PBEsol on HSE06 geometries gives a W interstitial defect (W_i) in 4H-silicon carbide (P6_3mc, #186) (4H polytype, charge +3, spin 1/2, about Cs symmetry, nucleus: C with 4 Si at 1.89 to 2.04 Å and 1 W at 2.17 Å, 2.17 Å from the atom with the most spin, mean of 2 alike) an A_iso(¹³C) of 0.58 MHz, a b(¹³C) (where A∥ = a + 2b) of 5.06 MHz and a site spin magnetisation (Voronoi-cell integration) of 0.055 electrons.
GGA-PBEsol gives P42/nmc tetragonal Hf0.5Zr0.5O2 containing 6.25% germanium on the metal sites (clamped to the polar phase's (001) plane at -3% biaxial strain, in its own lowest orientation, one quasi-random Hf15Zr15Ge2O64 cell) (remark: not checked against measurements; the tetragonal cell is distorted, and is tetragonal only on average) a shortest edge length of the pseudo-cubic unit cell of 4.864 angstrom, an intermediate edge length of the pseudocubic cell of 5.109 angstrom and a long-axis lattice parameter of the pseudocubic cell of 5.275 angstrom.
transition-state theory with Eckart tunneling on PBE0-D3(BJ)//ωB97X-D3(BJ) predicts that the gas-phase reaction Si(CH3)3(N(CH3)2) + cyclo[OSiH2OSiH2OSiH2] → Si(CH3)3(OSiH2OSiH2OSiH2N(CH3)2) (second reactant: a molecular model of a siloxane ring of three Si; surface modeled: silica) (remark: not checked against measurements) has a log10 of the high-pressure-limit rate constant (cm³ molecule⁻¹ s⁻¹) at 100 °C of -30.0, a log10 of the high-pressure-limit rate constant (cm³ molecule⁻¹ s⁻¹) at 200 °C of -27.1, a log10 of the high-pressure-limit rate constant (cm³ molecule⁻¹ s⁻¹) at 300 °C of -25.3 and a log10 of the high-pressure-limit rate constant (cm³ molecule⁻¹ s⁻¹) at 400 °C of -23.9.
LAK + Boltzmann transport with a constant mean free path predicts that ScAuAl (P-62c, #190) (r2SCAN structure) (remark: not checked against measurements) has a [ρ(B) − ρ(0)]/ρ(0) (orbital, B ⊥ J, mean of three axes, Bλ = 100 T nm) of 3.4 %, a [ρ(B) − ρ(0)]/ρ(0) (orbital, B ⊥ J, mean of three axes, Bλ = 1000 T nm) of 41 %, an orbital LMR at B × MFP = 100 T nm (mean of three axes) of 0.99 % and an orbital LMR at B × MFP = 1000 T nm (mean of three axes) of 8.5 %.
r2SCAN+rVV10 predicts that Ti-doped monoclinic ZrO2 (P21/c) with 6.25% of cation sites substituted (clamped to the polar phase's (001) plane at -3% biaxial strain, in its own lowest orientation, one quasi-random Zr30Ti2O64 cell) has a mass per unit volume of 6.003 g/cm3 and an ω_eff of the polar phonons of 367 1/cm.
scalar-relativistic PBE0 predicts that the isolated neutral Ne–I diatomic system (lowest electronic state found, relative to the separate atoms) (remark: not checked against measurements) has a pair interaction energy at an interatomic distance of 0.2 Å of 9507.0 eV, a pair interaction energy at an interatomic distance of 0.25 Å of 5857.5 eV, a pair interaction energy at an interatomic distance of 0.3 Å of 3883.3 eV, a pair interaction energy at an interatomic distance of 0.35 Å of 2711.4 eV, a pair interaction energy at an interatomic distance of 0.4 Å of 1935.7 eV and a pair interaction energy at an interatomic distance of 0.45 Å of 1398.4 eV.
DD-r2SCAN + one-dimensional multiphonon theory with HSE06 coupling predicts that Cr substituting for Zr (Cr_Zr) in monoclinic zirconia (P2_1/c, #14) (net spin 3 μB at charge -1 and 4 μB at charge -2) (remark: one vibration describes it poorly; such values missed their lab check badly, and real capture can be far faster) has an electron capture cross-section σ_n at 300 K via direct multiphonon emission, defect charge q = -1 before capture of 3e-17 cm².
r2SCAN+rVV10 predicts that a polar o-phase (Pca21) Hf0.5Zr0.5O2 (011) film with 8 layers of metal ions and vacuum on both sides (polar axis c, Hf and Zr in alternate planes, in-plane lattice relaxed, with areas as cut, with 1 × (OH⁻ added on the positive face and H⁺ added on the negative face) per 37 Å² cell) (remark: not checked against measurements) has an interlayer spacing between cation layers 1 and 2 (numbered from the positively polarized surface) of 1.397 angstrom, an interlayer spacing between cation layers 2 and 3 (numbered from the positively polarized surface) of 1.986 angstrom, an interlayer spacing between cation layers 3 and 4 (numbered from the positively polarized surface) of 1.744 angstrom, an interlayer spacing between cation layers 4 and 5 (numbered from the positively polarized surface) of 1.846 angstrom, an interlayer spacing between cation layers 5 and 6 (numbered from the positively polarized surface) of 1.758 angstrom and an interlayer spacing between cation layers 6 and 7 (numbered from the positively polarized surface) of 1.882 angstrom.